First-principles data

We ran hybrid DFT (HSE06) on the complex formed by an O monovacancy and Li on the Zn site in monoclinic GaInO4Zn (P2/m, No. 10) (Ga and Zn ordered in rows, charge 0, spin 1/2, on the O site with 3 In and 1 Zn at a mean 2.12 Å, about Cs symmetry, nucleus: O with 1 Ga at 1.98 Å and 3 In at 2.19 to 2.23 Å, 2.19 Å from the atom with the most spin, mean of 2 alike) (remark: this charge is never the stable one) and found that its principal component of A(¹⁷O) with the smallest absolute value is -69.4 MHz, its ¹⁷O HFC principal value Aii (second largest in magnitude) is -70.6 MHz, its largest-magnitude principal value of the ¹⁷O hyperfine tensor is -99.4 MHz and its core spin-polarisation contribution to A_iso(¹⁷O) is 6.32 MHz.
We ran transition-state theory on rev-vdW-DF2//r²SCAN+rVV10 on methoxo(methyl)bis(methylcyclopentadienyl)hafnium adsorbed on amorphous SiO2 surface with an OH density of 4.1 nm⁻² (lateral cell area: 1.45 nm²) (remark: not checked against measurements; one patch of a glass that a learned potential made; the reference surface relaxed to a lower form; the slab has a lower form) and found that its molecular desorption activation energy from the local Arrhenius slope at 250 °C is 1.36 eV, its log10 of the molecular desorption rate constant in s⁻¹ at 150 °C is 3.8, its log10 of the molecular desorption rate constant in s⁻¹ at 250 °C is 6.9, its log10 of the molecular desorption rate constant in s⁻¹ at 350 °C is 9.0 and its log10 of the molecular desorption rate constant in s⁻¹ at 450 °C is 10.5.